First-principles data

1. low-density non-crystalline InGaZnO$_4$ (mass density 4.75 g/cm³), H atom (neighbours Zn at 1.62 Å (which has 3 O), In at 1.93 Å (4 O), In at 2.22 Å (3 O); nearest O at 2.50 and 2.55 Å) at an O vacancy holding one H (charge -1; as H on metal; the missing O was bonded to 3 In; nearest metals In at 1.7 Å, In at 1.7 Å, In at 2.2 Å, Zn at 3.1 Å and Zn at 3.3 Å): HSE06 on r2SCAN geometries (remark: such values missed their lab check, which had only other elements; a learned potential made the glass; it may ionize in a larger cell; metals trap two of the electrons, and in HSE06 such forms are almost never as stable as charge +1; the sign means little, as η is near 1) quadrupolar coupling C_Q(²H) -0.052 MHz, asymmetry parameter η of the electric field gradient tensor 0.95
2. non-crystalline In-Zn oxide of metal composition In:Zn = 2:1, H atom (neighbours Zn at 1.70 Å (which has 3 O), In at 1.93 Å (4 O); nearest O at 2.88 and 2.98 Å) at an O vacancy holding one H (charge +1; as H on metal; the missing O was bonded to 1 In and 2 Zn; nearest metals Zn at 1.9 Å, In at 1.9 Å, Zn at 2.4 Å, In at 3.4 Å and In at 3.5 Å): LAK on r2SCAN geometries (remark: such values missed their lab check, which had only other elements; a learned potential made the glass) quadrupolar coupling C_Q(²H) 0.070 MHz, asymmetry parameter η of the electric field gradient tensor 0.12
3. amorphous InGaZnO_x (In/Ga/Zn molar ratio 1/3/2), H atom (neighbours Zn at 1.83 Å (which has 4 O), In at 1.97 Å (5 O); nearest O at 2.42 and 2.52 Å) at interstitial H (charge -1; as H on metal; nearest metals Zn at 1.8 Å, In at 2.0 Å, Zn at 2.6 Å, Ga at 2.8 Å and Ga at 2.9 Å): r²SCAN (remark: such values missed their lab check, which had only other elements; a learned potential made the glass; usually not the lowest form at this charge) quadrupolar coupling C_Q(²H) -0.025 MHz, asymmetry parameter η of the electric field gradient tensor 0.80
4. amorphous In-Zn oxide (In:Zn = 1:1), H atom (neighbours In at 1.83 Å (which has 5 O), In at 1.85 Å (5 O); nearest O at 2.37 and 2.57 Å) at interstitial H (charge -1; as H on metal; nearest metals In at 1.8 Å, In at 1.9 Å, Zn at 2.9 Å, Zn at 3.0 Å and Zn at 3.2 Å): HSE06 on r2SCAN geometries (remark: such values missed their lab check, which had only other elements; a learned potential made the glass; usually not the lowest form at this charge) quadrupolar coupling C_Q(²H) 0.082 MHz, asymmetry parameter η of the electric field gradient tensor 0.07
5. non-crystalline Ga-Zn oxide of metal composition Ga:Zn = 5:1, H atom (of a hydroxyl; nearest O at 0.968 and 2.15 Å; its O has Ga at 1.90 Å (which has 3 O), Ga at 1.97 Å (5 O)) at interstitial H (charge -1; as a hydroxyl; nearest metals Ga at 2.4 Å, Ga at 2.5 Å, Zn at 2.8 Å, Ga at 2.9 Å and Ga at 3.0 Å): LAK on r2SCAN geometries (remark: such values missed their lab check, which had only other elements; a learned potential made the glass; metals trap two of the electrons; includes a lasting rearrangement of the glass) quadrupolar coupling C_Q(²H) 0.287 MHz, asymmetry parameter η of the electric field gradient tensor 0.05
6. amorphous In-Ga-Zn oxide (In:Ga:Zn = 3:1:1), H atom (neighbours In at 1.84 Å (which has 5 O), In at 1.97 Å (5 O), In at 2.38 Å (5 O); nearest O at 2.35 and 2.51 Å) at an O vacancy with one H 3.6 Å away (charge -1; as H on metal; the missing O was bonded to 3 In; the metals nearest to the vacant site are Ga at 1.7 Å, In at 1.7 Å, In at 2.3 Å, In at 3.1 Å and In at 3.1 Å): r²SCAN (remark: such values missed their lab check, which had only other elements; a learned potential made the glass; it may ionize in a larger cell; metals trap two of the electrons, and in HSE06 such forms are almost never as stable as charge +1) quadrupolar coupling C_Q(²H) 0.045 MHz, asymmetry parameter η of the electric field gradient tensor 0.75
7. amorphous InGaZnO_x (In/Ga/Zn molar ratio 1/1/2), H atom (neighbours In at 1.80 Å (which has 4 O), Zn at 1.97 Å (4 O); nearest O at 2.50 and 2.63 Å) at an O vacancy holding two H (charge 0; as two H on metals; the missing O was bonded to 1 In, 1 Ga and 2 Zn; nearest metals In at 2.1 Å, Zn at 2.1 Å, Zn at 2.1 Å, Ga at 2.5 Å and Zn at 3.4 Å): HSE06 on r2SCAN geometries (remark: such values missed their lab check, which had only other elements; a learned potential made the glass) quadrupolar coupling C_Q(²H) 0.059 MHz, asymmetry parameter η of the electric field gradient tensor 0.06
8. amorphous In-Zn oxide (In:Zn = 5:1), H atom (of a hydroxyl; nearest O at 1.000 and 1.56 Å; its O has Zn at 2.01 Å (which has 4 O), In at 2.08 Å (5 O), Zn at 2.30 Å (5 O)) at interstitial H (charge -1; as a hydroxyl; nearest metals Zn at 2.5 Å, Zn at 2.6 Å, In at 2.7 Å, In at 2.7 Å and In at 2.8 Å): LAK on r2SCAN geometries (remark: such values missed their lab check, which had only other elements; a learned potential made the glass; it may ionize in a larger cell; metals trap two of the electrons, and in HSE06 such forms are almost never as stable as charge +1) quadrupolar coupling C_Q(²H) 0.181 MHz, asymmetry parameter η of the electric field gradient tensor 0.05
9. amorphous InGaZnO_x (In/Ga/Zn molar ratio 2/1/3), H atom (neighbours In at 1.92 Å (which has 5 O), In at 1.96 Å (4 O); nearest O at 2.67 and 2.75 Å) at interstitial H (charge -1; as H on metal; nearest metals In at 1.9 Å, In at 2.0 Å, In at 3.0 Å, Zn at 3.5 Å and Zn at 3.6 Å): r²SCAN (remark: such values missed their lab check, which had only other elements; a learned potential made the glass; usually not the lowest form at this charge; includes a lasting rearrangement of the glass) quadrupolar coupling C_Q(²H) 0.063 MHz, asymmetry parameter η of the electric field gradient tensor 0.04
10. amorphous InGaZnO_x (In/Ga/Zn molar ratio 3/1/2), H atom (of a hydroxyl; nearest O at 0.972 and 2.14 Å; its O has Zn at 1.95 Å (which has 4 O), In at 2.26 Å (5 O), In at 2.47 Å (7 O)) at interstitial H (charge -1; as a hydroxyl; nearest metals Zn at 2.6 Å, In at 2.8 Å, Ga at 2.8 Å, In at 2.8 Å and Zn at 2.9 Å): HSE06 on r2SCAN geometries (remark: such values missed their lab check, which had only other elements; a learned potential made the glass; it may ionize in a larger cell; metals trap two of the electrons, and in HSE06 such forms are almost never as stable as charge +1) quadrupolar coupling C_Q(²H) 0.276 MHz, asymmetry parameter η of the electric field gradient tensor 0.02
11. amorphous InGaZnO_x (In/Ga/Zn molar ratio 1/4/1), H atom (neighbours Ga at 1.59 Å (which has 3 O), Zn at 1.80 Å (5 O); nearest O at 2.50 and 2.60 Å) at interstitial H (charge -1; as H on metal; nearest metals Ga at 1.6 Å, Zn at 1.8 Å, Ga at 2.8 Å, Ga at 2.9 Å and In at 3.1 Å): HSE06 on r2SCAN geometries (remark: such values missed their lab check, which had only other elements; a learned potential made the glass; usually not the lowest form at this charge; includes a lasting rearrangement of the glass) quadrupolar coupling C_Q(²H) 0.096 MHz, asymmetry parameter η of the electric field gradient tensor 0.13
12. non-crystalline In-Ga oxide of metal composition In:Ga = 1:2, H atom (neighbours Ga at 1.53 Å (which has 3 O); nearest O at 2.43 and 2.58 Å) at an O vacancy holding two H (charge 0; as two H on metals; the missing O was bonded to 2 Ga; nearest metals Ga at 1.7 Å, Ga at 1.9 Å, Ga at 2.6 Å, In at 3.4 Å and In at 3.5 Å): HSE06 on r2SCAN geometries (remark: such values missed their lab check, which had only other elements; a learned potential made the glass; includes a lasting rearrangement of the glass) quadrupolar coupling C_Q(²H) 0.086 MHz, asymmetry parameter η of the electric field gradient tensor 0.12
13. non-crystalline Ga-Zn oxide of metal composition Ga:Zn = 1:2, H atom (neighbours Zn at 1.60 Å (which has 4 O), Zn at 1.97 Å (4 O); nearest O at 2.40 and 2.69 Å) at interstitial H (charge -1; as H on metal; nearest metals Zn at 1.6 Å, Zn at 2.0 Å, Zn at 2.4 Å, Ga at 2.5 Å and Ga at 2.9 Å): r²SCAN (remark: such values missed their lab check, which had only other elements; a learned potential made the glass; usually not the lowest form at this charge; includes a lasting rearrangement of the glass) quadrupolar coupling C_Q(²H) 0.055 MHz, asymmetry parameter η of the electric field gradient tensor 0.30
14. non-crystalline Ga-Zn oxide of metal composition Ga:Zn = 1:5, H atom (of a hydroxyl; nearest O at 0.980 and 1.84 Å; its O has Zn at 2.01 Å (which has 4 O), Zn at 2.03 Å (3 O), Zn at 2.06 Å (4 O)) at interstitial H (charge -1; as a hydroxyl; nearest metals Zn at 2.4 Å, Zn at 2.5 Å, Zn at 2.5 Å, Zn at 2.6 Å and Ga at 2.8 Å): HSE06 on r2SCAN geometries (remark: such values missed their lab check, which had only other elements; a learned potential made the glass; metals trap two of the electrons, and in HSE06 such forms are almost never as stable as charge +1; includes a lasting rearrangement of the glass) quadrupolar coupling C_Q(²H) 0.247 MHz, asymmetry parameter η of the electric field gradient tensor 0.00
15. non-crystalline Ga-Zn oxide of metal composition Ga:Zn = 2:1, H atom (neighbours Ga at 1.55 Å (which has 4 O), Ga at 1.94 Å (3 O); nearest O at 2.44 and 2.46 Å) at an O vacancy holding one H (charge -1; as H on metal; the missing O was bonded to 3 Ga; nearest metals Ga at 1.7 Å, Ga at 1.8 Å, Ga at 2.2 Å, Zn at 2.9 Å and Ga at 3.1 Å): r²SCAN (remark: such values missed their lab check, which had only other elements; a learned potential made the glass; metals trap two of the electrons) quadrupolar coupling C_Q(²H) 0.087 MHz, asymmetry parameter η of the electric field gradient tensor 0.06
16. amorphous InGaZnO_x (In/Ga/Zn molar ratio 5/1/6), H atom (of a hydroxyl; nearest O at 0.981 and 1.87 Å; its O has Zn at 2.02 Å (which has 4 O), Zn at 2.04 Å (5 O), In at 2.42 Å (5 O)) at interstitial H (charge -1; as a hydroxyl; nearest metals Zn at 2.3 Å, Zn at 2.6 Å, In at 2.7 Å, In at 2.9 Å and In at 2.9 Å): HSE06 on r2SCAN geometries (remark: such values missed their lab check, which had only other elements; a learned potential made the glass; it may ionize in a larger cell; metals trap two of the electrons, and in HSE06 such forms are almost never as stable as charge +1; includes a lasting rearrangement of the glass) quadrupolar coupling C_Q(²H) 0.249 MHz, asymmetry parameter η of the electric field gradient tensor 0.07
17. amorphous InGaZnO_x (In/Ga/Zn molar ratio 1/3/6), H atom (neighbours Zn at 1.62 Å (which has 3 O), Zn at 1.69 Å (3 O); nearest O at 2.41 and 2.56 Å) at an O vacancy with one H 2.9 Å away (charge -1; as H on metal; the missing O was bonded to 1 Ga and 2 Zn; the metals nearest to the vacant site are Ga at 1.5 Å, Zn at 1.7 Å, Zn at 1.8 Å, Zn at 2.7 Å and Ga at 3.3 Å): r²SCAN (remark: such values missed their lab check, which had only other elements; a learned potential made the glass; metals trap two of the electrons, and in HSE06 such forms are almost never as stable as charge +1) quadrupolar coupling C_Q(²H) 0.076 MHz, asymmetry parameter η of the electric field gradient tensor 0.28
18. amorphous InGaZnO_x (In/Ga/Zn molar ratio 3/2/1), H atom (of a hydroxyl; nearest O at 0.976 and 1.80 Å; its O has In at 2.12 Å (which has 6 O), In at 2.26 Å (6 O)) at interstitial H (charge +1; as a hydroxyl; nearest metals Ga at 2.5 Å, In at 2.6 Å, In at 2.7 Å, In at 2.8 Å and In at 2.8 Å): r²SCAN (remark: such values missed their lab check, which had only other elements; a learned potential made the glass) quadrupolar coupling C_Q(²H) 0.253 MHz, asymmetry parameter η of the electric field gradient tensor 0.01
19. amorphous InGaZnO_x (In/Ga/Zn molar ratio 2/1/2), H atom (neighbours Zn at 1.65 Å (which has 3 O), Zn at 1.67 Å (3 O); nearest O at 2.63 and 2.78 Å) at an O vacancy holding one H (charge +1; as H on metal; the missing O was bonded to 1 Ga and 3 Zn; nearest metals Zn at 2.0 Å, Zn at 2.2 Å, Ga at 2.3 Å, Zn at 2.7 Å and Zn at 3.3 Å): HSE06 on r2SCAN geometries (remark: such values missed their lab check, which had only other elements; a learned potential made the glass) quadrupolar coupling C_Q(²H) 0.081 MHz, asymmetry parameter η of the electric field gradient tensor 0.23
20. non-crystalline In-Ga oxide of metal composition In:Ga = 1:5, H atom (of a hydroxyl; nearest O at 0.987 and 1.87 Å; its O has Ga at 2.03 Å (which has 3 O), Ga at 2.05 Å (5 O), Ga at 2.18 Å (5 O)) at interstitial H (charge -1; as a hydroxyl; nearest metals Ga at 2.5 Å, Ga at 2.5 Å, Ga at 2.6 Å, Ga at 2.6 Å and Ga at 3.0 Å): r²SCAN (remark: such values missed their lab check, which had only other elements; a learned potential made the glass; metals trap two of the electrons, and in HSE06 such forms are almost never as stable as charge +1) quadrupolar coupling C_Q(²H) 0.229 MHz, asymmetry parameter η of the electric field gradient tensor 0.02
21. a-In$_2$O$_3$, H atom (neighbours In at 1.87 Å (which has 5 O); nearest O at 2.53 and 2.64 Å) at an O vacancy with one H 2.6 Å away (charge -1; as H on metal; the missing O was bonded to 4 In; the metals nearest to the vacant site are In at 1.8 Å, In at 2.1 Å, In at 2.3 Å, In at 3.0 Å and In at 3.9 Å): HSE06 on r2SCAN geometries (remark: such values missed their lab check, which had only other elements; a learned potential made the glass; it may ionize in a larger cell; metals trap two of the electrons, and in HSE06 such forms are almost never as stable as charge +1) quadrupolar coupling C_Q(²H) 0.040 MHz, asymmetry parameter η of the electric field gradient tensor 0.21
22. amorphous In-Ga oxide (In:Ga = 3:1), H atom (neighbours In at 1.97 Å (which has 5 O), In at 2.12 Å (5 O), In at 2.38 Å (5 O); nearest O at 2.60 and 2.62 Å) at an O vacancy holding one H (charge +1; as H on metal; the missing O was bonded to 4 In; nearest metals In at 2.2 Å, In at 2.3 Å, In at 2.3 Å, In at 2.4 Å and In at 3.6 Å): HSE06 on r2SCAN geometries (remark: such values missed their lab check, which had only other elements; a learned potential made the glass) quadrupolar coupling C_Q(²H) -0.024 MHz, asymmetry parameter η of the electric field gradient tensor 0.58
23. non-crystalline In-Zn oxide of metal composition In:Zn = 1:3, H atom (neighbours Zn at 1.88 Å (which has 4 O), Zn at 1.90 Å (3 O), Zn at 1.97 Å (4 O); nearest O at 2.92 and 2.95 Å) at an O vacancy holding one H (charge +1; as H on metal; the missing O was bonded to 4 Zn; nearest metals Zn at 1.9 Å, Zn at 2.0 Å, Zn at 2.0 Å, Zn at 3.0 Å and Zn at 3.5 Å): r²SCAN (remark: such values missed their lab check, which had only other elements; a learned potential made the glass) quadrupolar coupling C_Q(²H) -0.028 MHz, asymmetry parameter η of the electric field gradient tensor 0.66
24. amorphous In-Ga-Zn oxide (In:Ga:Zn = 2:3:1), H atom (neighbours In at 1.90 Å (which has 5 O), In at 1.97 Å (6 O); nearest O at 2.48 and 2.53 Å) at interstitial H (charge -1; as H on metal; nearest metals In at 1.9 Å, In at 2.0 Å, Ga at 3.0 Å, Ga at 3.2 Å and In at 3.4 Å): LAK on r2SCAN geometries (remark: such values missed their lab check, which had only other elements; a learned potential made the glass; the structure isn't a minimum in HSE06; usually not the lowest form at this charge) quadrupolar coupling C_Q(²H) 0.041 MHz, asymmetry parameter η of the electric field gradient tensor 0.65
25. amorphous InGaZnO_x (In/Ga/Zn molar ratio 1/2/1), H atom (neighbours Zn at 1.78 Å (which has 4 O), In at 1.85 Å (5 O); nearest O at 2.27 and 2.36 Å) at an O vacancy with one H 2.3 Å away (charge -1; as H on metal; the missing O was bonded to 1 In, 2 Ga and 1 Zn; the metals nearest to the vacant site are Ga at 1.6 Å, In at 1.7 Å, Ga at 2.5 Å, Zn at 2.6 Å and In at 3.7 Å): LAK on r2SCAN geometries (remark: such values missed their lab check, which had only other elements; a learned potential made the glass; metals trap two of the electrons, and in HSE06 such forms are almost never as stable as charge +1) quadrupolar coupling C_Q(²H) 0.068 MHz, asymmetry parameter η of the electric field gradient tensor 0.19
26. non-crystalline In-Ga oxide of metal composition In:Ga = 2:1, H atom (of a hydroxyl; nearest O at 0.971 and 2.02 Å; its O has In at 2.16 Å (which has 5 O), In at 2.21 Å (6 O)) at interstitial H (charge -1; as a hydroxyl; nearest metals In at 2.8 Å, In at 2.9 Å, Ga at 2.9 Å, In at 3.0 Å and In at 3.1 Å): HSE06 on r2SCAN geometries (remark: such values missed their lab check, which had only other elements; a learned potential made the glass; metals trap two of the electrons, and in HSE06 such forms are almost never as stable as charge +1; includes a lasting rearrangement of the glass) quadrupolar coupling C_Q(²H) 0.278 MHz, asymmetry parameter η of the electric field gradient tensor 0.04
27. non-crystalline In-Zn oxide of metal composition In:Zn = 1:2, H atom (neighbours Zn at 1.69 Å (which has 3 O), In at 2.08 Å (5 O), Zn at 2.16 Å (4 O); nearest O at 2.63 and 2.84 Å) at an O vacancy holding one H (charge +1; as H on metal; the missing O was bonded to 2 In and 2 Zn; nearest metals Zn at 2.0 Å, In at 2.1 Å, Zn at 2.1 Å, In at 2.5 Å and Zn at 2.9 Å): LAK on r2SCAN geometries (remark: such values missed their lab check, which had only other elements; a learned potential made the glass) quadrupolar coupling C_Q(²H) 0.042 MHz, asymmetry parameter η of the electric field gradient tensor 0.31